We ran PET-OMat-S+D3(BJ) (machine-learned potential) on Cd4SeTe7Zn4 (space group Pm) and found that its bulk modulus is 45 GPa.

When 2H-carborundum (space group P6_3mc) is calculated with GFN1-xTB (tight binding), the bulk modulus is 203 GPa. When SiC (phase not stated) is measured, the bulk modulus is 210 GPa (polycrystal, 298 K).

We ran MACE-MPA-0+D3(BJ) (machine-learned potential) on YGaInN3 (space group Cm) and found that its bulk modulus is 126 GPa.

When TaNbCN (space group P3m1) is calculated with DFT-PBEsol, the bulk modulus is 337 GPa.

We ran rigid-ion Morse (force field) on β-Al2TiO5 (space group Cmcm) (remark: doubtful: it relaxed to a cell whose proportions differ from the given one's by over 8%) and found that its bulk modulus is 185 GPa.

When Au3NbS2Se2 (space group Cmm2) is calculated with PET-OMAD-S (machine-learned potential), the bulk modulus is 38 GPa.

We ran SevenNet-l3i5 (machine-learned potential) on AlGaIn2O6 (space group R3) and found that its bulk modulus is 162 GPa.

We ran MACE-MPA-0 (machine-learned potential) on As3Nb2P (space group C2/m) and found that its bulk modulus is 150 GPa.

When Hf2O8SnTi (space group P2) is calculated with DFT-PBE, the bulk modulus is 171 GPa.

When GaLuO3 (space group R3c) is calculated with DFT-PBEsol, the bulk modulus is 160 GPa.

We ran PET-MAD-S 1.6 (machine-learned potential) on MoSi4W (space group P4/nmm) and found that its bulk modulus is 196 GPa.

When Cl3Li2N3NaSc3 (space group Cm) is calculated with DFT-PBEsol, the bulk modulus is 64 GPa.

We ran PET-OMat-S (machine-learned potential) on AlGaIn2S2Se4 (space group P1) and found that its bulk modulus is 63 GPa.

When Ag3Au2Pt (space group C2) is calculated with PET-OMat-S (machine-learned potential), the bulk modulus is 126 GPa.

When Fe2N3V (space group P3m1) is calculated with MACE-MPA-0 (machine-learned potential), the bulk modulus is 105 GPa.

When TiV3Mn4B4 (space group Amm2) is calculated with SevenNet-l3i5 (machine-learned potential), the bulk modulus is 261 GPa.